Simulation summary

1. Cu2HgGeSe2Te2 in Fmm2: r2SCAN+SOC (remark: doubtful: it includes the strain energy of another functional's geometry) enthalpy of formation -0.21 eV per atom
2. Ta$_{6}$OsRu in C2/m: MACE-MPA-0 (machine-learned potential) enthalpy of formation -0.24 eV per atom
3. BeCdSn2P4 in I-4: PBEsol+D3 enthalpy of formation -0.17 eV per atom
4. BaPb$_{5}$HfO$_{8}$ in Immm: PBEsol enthalpy of formation -1.74 eV per atom
5. Ta$_{2}$Nb$_{2}$Pt$_{5}$ in Immm: r2SCAN enthalpy of formation -0.55 eV per atom
6. Ba$_{4}$Ag$_{2}$N in P2$_{1}$/m: PBEsol enthalpy of formation -0.28 eV per atom
7. V$_{4}$WRu in Cmmm: PBEsol enthalpy of formation -0.23 eV per atom
8. In4AlGaAs2Sb4 in C222: PBEsol enthalpy of formation 0.01 eV per atom
9. ZrMnPt$_{2}$ in I$\bar{4}$m2: PET-OMat-S (machine-learned potential) enthalpy of formation -0.77 eV per atom
10. Sn$_{3}$SbBi$_{3}$ in P$\bar{1}$: vdW-DF-cx (remark: doubtful: it includes the strain energy of another functional's geometry) enthalpy of formation 0.01 eV per atom
11. antiferroelectric PbZrO$_{3}$: optB88-vdW (remark: doubtful: it includes the strain energy of another functional's geometry) enthalpy of formation -2.82 eV per atom
12. Y$_{2}$Sc$_{4}$Sn$_{3}$O$_{2}$ in I4/mmm: PBEsol enthalpy of formation -1.65 eV per atom
13. HfAu$_{5}$ in Cmmm: LDA (remark: doubtful: it includes the strain energy of another functional's geometry) enthalpy of formation -0.27 eV per atom
14. Y3Fe4Ga4 in I-43m: PET-OMat-S (machine-learned potential) enthalpy of formation -0.34 eV per atom
15. Sr$_{2}$CuAu$_{3}$Sn$_{4}$ in P1: SevenNet-0 (machine-learned potential) enthalpy of formation -0.52 eV per atom
16. La$_{4}$NP$_{2}$Bi in Cmcm: r2SCAN (remark: doubtful: it includes the strain energy of another functional's geometry) enthalpy of formation -1.60 eV per atom